Computed values

formula	symmetry	case	functional	remark	result
wurtzite InN	P63mc	Mo on In's site, charge +3, no free-carrier scattering, 1e20 defects/cm³, averaged over directions	r2SCAN + T-matrix and Boltzmann transport	this method missed its lab check on dopants that give free carriers; the defect's scattering is probably a little low; the change in the bonds probably reaches beyond the atoms calculated	κ_ph at T = 200 K 75.8 W/m-K; κ_ph at T = 400 K 41.3 W/m-K; κ_ph at T = 600 K 29.2 W/m-K
aqueous cleavage of the Si-Si bond of SiH2-SiH2 in the ring SiH2(SiH2)4 (a cluster model of amorphous silicon) by HF	-	3 further explicit waters, etchant at 1 mol/L, direct path with no adduct	ωB97M-V/C-PCM//B3LYP-D4	this method missed its lab check; the change with temperature is unreliable	log10 of the reaction rate per bond in 1/s from the Eyring equation at 80 °C with 1 M etchant -5.6
one C atom replacing O in the vicinity of the bixbyite-type In₂O₃(001)/amorphous Al₂O₃ interface	-	6.2 Å into the bixbyite In2O3 from interface 1	TASK	one site in one model; a metastable level in HSE06; the defect moves or rebonds away from this site; includes a wider rearrangement of the stack; an unsure charge correction; its depth differs with its charge; the same calculation in HSE06 missed its lab check	ε(+6/+5) relative to the valence band maximum of bixbyite In₂O₃ 2.66 eV
amorphous In-Ga-Zn oxide (In:Ga:Zn = 1:1:2)	-	O atom (bonded to 1 In, 1 Ga and 1 Zn; 2.78 Å from the defect) at an O vacancy with one H 3.4 Å away (charge -1; as H on metal; the missing O was bonded to 1 Ga and 3 Zn; the metals nearest to the vacant site are Zn at 1.5 Å, Ga at 1.6 Å, Zn at 2.8 Å, Zn at 3.3 Å and Zn at 3.4 Å)	r2SCAN meta-GGA	not checked against measurements; a learned potential made the glass; metals trap two of the electrons, and in HSE06 such forms are almost never as stable as charge +1; without the cell's charged background, about 0.2 eV higher per unit of positive charge; with the core hole its sign may differ	O 1s binding energy shift in the initial-state approximation, relative to the O mean in the pristine film -0.11 eV; O 1s binding energy shift in the initial-state approximation, relative to the same atom without the defect 0.28 eV